According to r2SCAN, Gd2O3 [R-3c] has an average partial charge on gadolinium by Bader partitioning of 2.12 e and an average partial charge on oxygen by Bader partitioning of -1.41 e.

At the r2SCAN level, Au(BF4)F [#85] shows an elastic modulus c16 of 8.9 GPa.

At the r2SCAN level, ZrF4 [P21/c] shows a K/G of 2.41, a P-wave velocity VP of 5.86 km s⁻¹, a S-wave velocity VS of 3.03 km s⁻¹, a mean acoustic wave velocity of 3.39 km s⁻¹, a θ_Debye of 441 K and a glass limit of κ_lat of 1.3 W m⁻¹ K⁻¹.

At the r2SCAN level, Hf2RhAl3 [#166] shows an optical absorption per unit volume of a small spherical particle in water between 400 and 700 nm of 19 μm²/μm³ and an optical absorption per unit volume of a small spherical particle in water between 700 and 1350 nm of 5.0 μm²/μm³.